Simulation summary

[transition-state theory on PBEsol with r2SCAN+rVV10's prefactor] a single Mn adatom on Ta(110) under 1.5% of biaxial compression (remark: not checked against measurements): k_hop per path along the easiest direction (T = 25 °C) = 1.8e+06 s⁻¹, k_hop per path along the easiest direction (T = 100 °C) = 3.1e+07 s⁻¹, k_hop per path along the easiest direction (T = 250 °C) = 7.9e+08 s⁻¹, k_hop per path along the easiest direction (T = 400 °C) = 4.8e+09 s⁻¹
[transition-state theory on PBEsol with r2SCAN+rVV10's prefactor] Na adatom on single-layer 1T-PtSe₂ (remark: the same calculation in r2SCAN+rVV10 missed its lab check on barriers; only a scale, as the barrier is under 3 kT): k_hop per path along the easiest direction (T = 250 °C) = 2.9e+11 s⁻¹, k_hop per path along the easiest direction (T = 400 °C) = 4.6e+11 s⁻¹